Q: What does r2SCAN+rVV10 give for wurtzite ZnO(101̄0) (initially clean) at a coverage of 4.5 HCl/nm² (1.34 nm² surface cell)?
A: The shift of the vacuum level from the unmodified surface (against the potential deep in the slab) is 1.16 eV.

Task: estimate the RPBE//r2SCAN+rVV10 result for an initially bare amorphous InGaZnO₄ slab with 1.7 O/nm² removed and 2 F added in place of each (1.16 nm² surface cell) (remark: one patch of a glass that a learned potential made).
Answer: shift of the vacuum level from the unmodified surface (against the potential deep in the slab) 0.19 eV

Task: estimate the HSE06//r2SCAN+rVV10 result for Si₀.₅Ge₀.₅(100)-(2×1) with one H per dimer atom, after F substitution of 4.9 H per nm² (1.23 nm² surface cell) (remark: a rebuilt layer, which a real surface needn't reach; one random arrangement of the alloy; r2SCAN+rVV10 missed its lab check on level shifts).
Answer: shift of the vacuum level from the unmodified surface (against the potential deep in the slab) 0.89 eV

Task: estimate the RPBE//r2SCAN+rVV10 result for a rearranged form of fluorinated monoclinic HfO2(-111), with F, after replacing 2.3 O per nm² by 2 F each (1.31 nm² cell) (remark: a rebuilt layer, which a real surface needn't reach).
Answer: shift of the vacuum level from the unmodified surface (against the potential deep in the slab) -0.84 eV

Q: What does rev-vdW-DF2//r2SCAN+rVV10 give for initially bare anatase TiO2(101), after replacing 0.9 O per nm² by 2 F each (1.16 nm² cell)?
A: The shift of the vacuum level from the unmodified surface (against the potential deep in the slab) is 0.36 eV.

Task: estimate the HSE06//r2SCAN+rVV10 result for rearranged NH₂/NH-terminated amorphous Si₃N₄ after replacement of 0.9 NH₂/nm² with Br (1.16 nm² surface cell) (remark: one patch of a glass that a learned potential made).
Answer: shift of the vacuum level from the unmodified surface (against the potential deep in the slab) 0.36 eV

Q: What does rev-vdW-DF2//r2SCAN+rVV10 give for Si(111):H (one H per top Si atom) after 7.8 nm⁻² of the H is displaced by Br (1.15 nm² surface cell) (remark: r2SCAN+rVV10 missed its lab check on level shifts)?
A: The shift of the vacuum level from the unmodified surface (against the potential deep in the slab) is 0.70 eV.

Task: estimate the rev-vdW-DF2//r2SCAN+rVV10 result for a rearranged form of amorphous SiO2 with OH, after adsorbing 5.5 HCl per nm² (1.45 nm² cell) (remark: a rebuilt layer, which a real surface needn't reach; one patch of a glass that a learned potential made).
Answer: shift of the vacuum level from the unmodified surface (against the potential deep in the slab) 1.01 eV